{"formula": "WSn2PtS8", "sg": "P2/m", "xc": "r2SCAN+rVV10", "formation energy [eV per atom]": -0.50}
{"formula": "Zn2HgS3", "sg": "P1", "xc": "r2SCAN+rVV10", "formation energy [eV per atom]": -0.63}
{"formula": "Mg4NiRhCo2Sb4", "sg": "I222", "xc": "PET-OMat-S (machine-learned potential)", "formation energy [eV per atom]": -0.33}
{"formula": "Ge4SnS2Se3", "sg": "R-3m", "xc": "GGA-PBEsol", "formation energy [eV per atom]": -0.28}